| formula | symmetry | system | method | remark | result |
|---|---|---|---|---|---|
| TiMo | Cmmm | neutral Mo vacancy, 32-atom cell | LDA | doubtful: a label or description may not fit the structure that was computed | mean outward NN displacement Δr around the defect -0.021 Å |
| TiTaNbN3 | Pmm2 | neutral Ta vacancy, 24-atom cell | PBEsol | - | mean outward NN displacement Δr around the defect 0.107 Å; largest displacement of a host atom 0.138 Å |
| Zn2Mg2BaSi3 | P-4m2 | V_Si× defect (5-fold site), 32-atom simulation cell | PBEsol | - | mean outward NN displacement Δr around the defect -0.129 Å; largest displacement of a host atom 0.486 Å |
| Cu7Ni | Fm-3m | neutral Ni vacancy, 32-atom cell | PBEsol | - | mean outward NN displacement Δr around the defect -0.017 Å; largest displacement of a host atom 0.017 Å |
| SnZrBa2O6 | P4/mmm | V_O× defect (next to 1 Sn and 1 Zr), 30-atom simulation cell | r2SCAN | - | mean outward NN displacement Δr around the defect -0.043 Å; largest displacement of a host atom 0.299 Å |
| ordered Sn0.2Si0.8C | R3m | V_Sn× defect, 40-atom simulation cell | LDA | - | mean outward NN displacement Δr around the defect -0.033 Å; largest displacement of a host atom 0.158 Å |
| WNbSi4 | C2/m | V_Si× defect (next to 2 Nb, 5 Si and 3 W), 36-atom simulation cell | PBE | - | mean outward NN displacement Δr around the defect -0.021 Å; largest displacement of a host atom 0.116 Å |
| ScSn3 | P63/mmc | neutral Sc-on-Sn antisite, 24-atom cell | PBEsol | - | mean outward NN displacement Δr around the defect -0.035 Å; largest displacement of a host atom 0.314 Å |
| Mn2CeGe2 | I4/mmm | V_Ge× defect, 25-atom simulation cell | PBEsol | - | mean outward NN displacement Δr around the defect -0.076 Å; largest displacement of a host atom 0.085 Å |
| ordered Ge0.7Si0.3 | R3m | V_Si× defect (site 1 of 3), 30-atom simulation cell | PBEsol | - | mean outward NN displacement Δr around the defect -0.385 Å; largest displacement of a host atom 0.676 Å |
| BiLiSe2 | R-3m | Se_Bi× defect, 28-atom simulation cell | PBE | - | mean outward NN displacement Δr around the defect -0.178 Å; largest displacement of a host atom 0.182 Å |
| B20 cobalt monosilicide | P213 | V_Co× defect, 32-atom simulation cell | PBEsol | - | mean outward NN displacement Δr around the defect -0.033 Å; largest displacement of a host atom 0.089 Å |
| NiPtSi2 | P4mm | Ni_Pt× defect, 32-atom simulation cell | LDA | - | mean outward NN displacement Δr around the defect -0.070 Å; largest displacement of a host atom 0.074 Å |
| Al3Ga2InN6 | Cm | V_Ga× defect (site 1 of 2), 36-atom simulation cell | PBE | - | mean outward NN displacement Δr around the defect 0.204 Å; largest displacement of a host atom 0.285 Å |
| Ag4SrPSb | R3m | Ag_Sr× defect, 28-atom simulation cell | PBEsol | doubtful: the result may have an error that comes from the set-up or the analysis | mean outward NN displacement Δr around the defect -0.105 Å |
| RuTiO4 | P-421m | V_Ru× defect, 24-atom simulation cell | PBE | - | mean outward NN displacement Δr around the defect 0.139 Å; largest displacement of a host atom 0.218 Å |